Computed values

Calculations on a (010) slab of BaCuBiTe3 (space group P2_1/m) (13.2 Å film) with HSE06 yield an electron affinity χ of 3.38 eV.
Calculations on a (101) surface slab of BaCo2Si2 (about 11 Å thick (on the ordered crystal's own axes)) with HSE06 yield a computed Eg of 0.00 eV.
Calculations on a (11-20) slab of YNi2In (space group R-3m) (4.4 Å film) with HLE17 yield an electronic density of states near the Fermi level (within about 0.2 eV) of 0.580 states/eV per atom.
Calculations on the (11-20) surface of La3N2S (space group P-3m1) (9.5 Å film) with r²SCAN+SOC yield a computed Eg of 0.00 eV.
With HISS, we obtain for a nanosheet of ZrS2I2 (space group P-1) (3 layers) an ionization potential of 6.90 eV.
Calculations on the neutral V_Mg defect (site 3 of 3) in Mg7Zn (space group P3m1) (72-atom cell) with r2SCAN yield a mean outward relaxation of the nearest neighbours around the defect of -0.038 Å and a max. displacement of host atoms of 0.047 Å.
With r²SCANh, we obtain for the Cu_Ag defect in SrCaAgBi (space group F-43m) (1 in 8) (remark: doubtful) a computed widest band gap in the vicinity of the Fermi level of 0.468 eV and a computed energy separation between the highest filled and lowest empty states of 0.468 eV.
Calculations on the neutral V_Ge defect (site 1 of 6) in SnGe11 (space group P-4m2) (24-atom cell, Ge-rich) with HSE06 (remark: doubtful: it includes the strain energy of another functional's geometry) yield a defect formation enthalpy ΔHf of 3.12 eV.
With LDA, we obtain for MgZrPd2 (space group P4/mmm) an electronic density of states near the Fermi level (within about 0.2 eV) of 0.765 states/eV per atom and a Fermi velocity averaged over the Fermi surface of 4.420 10⁵ m/s.
Calculations on the neutral V_K defect (12-fold site) in Ruddlesden-Popper K3Cu2F7 (24-atom cell) with r2SCAN yield an electronic density of states near the Fermi level (within about 0.4 eV) of 0.141 states/eV per atom, a spin polarization near EF of -97.93 %, a total magnetic moment per cell of 5 μB and a largest atomic spin magnetic moment of 0.927 μB.
With r2SCAN, we obtain for I substituting for S (site 2 of 3) in Cu3PS4 (space group Pmn21) (3.12% I) a lattice parameter a of 7.240 Å, a b-axis lattice constant of 6.309 Å, a c of 6.114 Å, an average distance from the dopant site to its 4 nearest neighbors of 2.613 Å and a relative change in volume per atom of 1.816 %.
With PBEsol, we obtain for F substituting for O in ScO (space group P63/mmc) (1 in 18) a substitution energy E_sub of 2.14 eV.
Calculations on Ni5InTe (space group P4/mmm) with r²SCAN+SOC yield an electronic density of states near the Fermi level (within about 0.4 eV) of 0.593 states/eV per atom.
Calculations on TaMoRuCo5 (space group Amm2) with r2SCAN yield an atomic volume of 11.9 Å^3/atom.
Calculations on a (110) slab of Tl2ReCl2Br4 (space group C2/m) (11.5 Å film) with r²SCAN+rVV10 (remark: not the ground state) yield a largest atomic spin magnetic moment of 2.013 μB.
With r²SCAN+rVV10, we obtain for the Zr_W defect in WCoPt2 (space group I4/mmm) (1 in 9) a substitution energy E_sub of -2.89 eV.
Calculations on the (110) surface of ScRhCoIn (space group F-43m) (11.0 Å film) with HSE06 (remark: doubtful: it includes the strain energy of another functional's geometry) yield a surface formation energy of 1.82 J m-2.
Calculations on a (100) slab of Fe8Al2Si (space group C2/m) (5.0 Å film) with r2SCAN yield an electronic density of states near the Fermi level (within about 0.2 eV) of 0.701 states/eV per atom, a spin polarization near EF of -48.91 % and a largest atomic spin magnetic moment of 2.879 μB.
With PBEsol, we obtain for the neutral V_P defect (3-fold site) in TaRhP (space group P31m) (27-atom cell) an electronic density of states near the Fermi level (within about 0.4 eV) of 0.678 states/eV per atom.
With rev-vdW-DF2, we obtain for the Bi_Sb defect in Sc2SbO2 (space group I4/mmm) (1 in 5) (remark: doubtful: it includes the strain energy of another functional's geometry) a substitution energy E_sub of 0.15 eV.
With r2SCAN, we obtain for the Pb_V defect in Cr3Si-type V3Ge (1 in 24) a lattice parameter a of 4.779 Å, an average distance from the dopant site to its 14 nearest neighbors of 2.889 Å and a relative change in volume per atom of 2.736 %.
Calculations on the (110) surface of LaZnAl (space group Pnma) (7.9 Å film) with HISS yield a work function of 3.03 eV.
With HLE17, we obtain for the (001) surface of AgAl3 (space group P4/nmm) (15.8 Å film) an electronic density of states near the Fermi level (within about 0.2 eV) of 0.375 states/eV per atom.
With rev-vdW-DF2, we obtain for HfZrSe2Te2 (space group C2/m) an electronic density of states near the Fermi level (within about 0.4 eV) of 0.279 states/eV per atom.
Calculations on a (10-10) slab of ReO3 (space group P6/mmm) (12.3 Å film) with LDA yield a work function of 6.85 eV. Measurements on ReO3 (Pm-3m) find a work function of 6.75 eV (polycrystalline thin film).
With PBEsol, we obtain for a neutral W vacancy (next to 5 Ge and 5 Si) in WGeSi (space group I4mm) (36-atom cell) (remark: doubtful: it relaxed to a cell whose proportions differ from the given one's by over 8%) an electronic density of states near the Fermi level (within about 0.4 eV) of 0.234 states/eV per atom.
With r2SCAN, we obtain for a (010) slab of La2RhSn4 (space group Amm2) (4.6 Å film) a computed Eg of 0.00 eV.
Calculations on the neutral Ca_Ga defect (4-fold site) in CaGa2Al (space group Pnma) (32-atom cell, from the pure elements) with PET-OMAD-S (machine-learned potential) yield a defect formation enthalpy ΔHf of 1.31 eV.
With r²SCAN+rVV10, we obtain for the neutral V_Sn defect in TlSnCl3 (space group R-3) (30-atom cell) a mean outward relaxation of the nearest neighbours around the defect of 1.212 Å and a max. displacement of host atoms of 1.388 Å.
Calculations on the (101) surface of IrAuSn4 (space group P4/mmm) (3.8 Å film) with HSE06 (remark: doubtful) yield an electronic density of states near the Fermi level (within about 0.2 eV) of 0.621 states/eV per atom.
With r2SCAN, we obtain for Au8Cu4Bi (space group C2/m) a lattice parameter a of 10.51 Å, a b-axis lattice constant of 9.101 Å and a c of 5.267 Å.
With r²SCAN+SOC, we obtain for TaWRu6 (space group P4/mmm) an electronic density of states near the Fermi level (within about 0.4 eV) of 0.984 states/eV per atom.